Simulation summary

| crystal | space group | method | result |
|---|---|---|---|
| BiSbCl2 | C2/m | r2SCAN+rVV10, averaged at 300 K | average hole effective mass 0.57 m0 |
| InZnAgSe<sub>3</sub> | Cm | r2SCAN+rVV10, averaged at 300 K | average hole effective mass 0.66 m0 |
| sodium metazirconate (Na<sub>2</sub>ZrO<sub>3</sub>) | C2/m | r2SCAN+rVV10, averaged at 300 K | average hole effective mass 4.33 m0 |
| BiGeAsO<sub>6</sub> | P312 | r2SCAN, averaged at 300 K | average hole effective mass 0.62 m0 |
| AsPTe<sub>2</sub>I<sub>2</sub> | P3m1 | r2SCAN, averaged at 300 K | average hole effective mass 0.54 m0 |
| molybdenum sulfoselenide (MoSeS) | P6<sub>3</sub>mc | a calculation of effective masses (r2SCAN on HSE06+D3's structure, without spin-orbit coupling) | average hole effective mass 0.74 m0; conduction-band density of states effective mass 1.72 m0; effective electron mass m<sub>n</sub>* in the direction of lowest mass 0.47 m0; m*<sub>e</sub> along the heaviest axis 0.57 m0; splitting between the lowest and next conduction bands at the conduction band minimum 0.97 eV; density of states effective mass of holes m<sub>dh</sub> 0.76 m0 |
| Ga<sub>2</sub>Mn<sub>2</sub>S<sub>5</sub> | P-3m1 | r2SCAN, averaged at 300 K | average hole effective mass 1.04 m0 |
| InTeI | P2<sub>1</sub>/c | a calculation of effective masses (r2SCAN on HSE06+D3's structure, without spin-orbit coupling) | average hole effective mass 0.87 m0; conduction-band density of states effective mass 0.98 m0; effective electron mass m<sub>n</sub>* in the direction of lowest mass 0.39 m0; m*<sub>e</sub> along the heaviest axis 2.86 m0; splitting between the lowest and next conduction bands at the conduction band minimum 0.16 eV; density of states effective mass of holes m<sub>dh</sub> 1.12 m0 |
| ScGaO3 | C2/m | r2SCAN, averaged at 300 K | average hole effective mass 3.09 m0 |
| LiAl2SbO6 | R3 | a calculation of effective masses (r2SCAN on HSE06's structure, without spin-orbit coupling) | average hole effective mass 3.57 m0; conduction-band density of states effective mass 0.49 m0; effective electron mass m<sub>n</sub>* in the direction of lowest mass 0.48 m0; m*<sub>e</sub> along the heaviest axis 0.54 m0; splitting between the lowest and next conduction bands at the conduction band minimum 3.87 eV; density of states effective mass of holes m<sub>dh</sub> 10.20 m0 |
| ZnSr<sub>2</sub>TeO<sub>6</sub> | I4/m | r2SCAN+rVV10, averaged at 300 K | average hole effective mass 2.16 m0 |
| silver(I) iodide (AgI) | P6<sub>3</sub>/mmc | r2SCAN+D4, averaged at 300 K | average hole effective mass 0.95 m0 |